DFT results

At the LDA level, a Br2CaHg(11-20) slab (R-3m) (4.1 Å film) shows an electron affinity (EA) of 2.7 eV.
According to vdW-DF2, Ge4Ir4LaSr (P4/mmm) has an average DOS within approximately ±0.4 eV of the Fermi level of 0.391 states/eV per atom.
According to HSE, Ba2Ga2O5 (C2/m) (remark: doubtful) has a reciprocal of the direction-averaged inverse hole effective mass of 1.331 mₑ.
At the GGA-PBEsol level, As4Mn7 (P-6m2) shows a volume of 13 A^3/atom.
According to HSE, In3Ga2N5 (Cm) has a theoretical largest eigenvalue gap in the neighborhood of the Fermi level of 1.022 eV and a theoretical gap between the highest occupied and lowest unoccupied levels of 1.022 eV.
At the GGA-PBEsol level, a neutral Y vacancy (20-fold site) in YCuAl2 (C2/m) (36-atom cell) shows an average DOS within approximately ±0.4 eV of the Fermi level of 0.549 states/eV per atom.
According to r²SCAN+D3(BJ)-ATM, the (100) surface of MgCd4S3Te2 (I-4m2) (8.6 Å film) has a surface energy of 0.5 J m-2.
At the rVV10 level, the point defect Se_Te^{0} (site 1 of 3) in Pt3SSe2Te3 (Cm) (27-atom cell, from the pure elements) shows an E_form of 0.0 eV.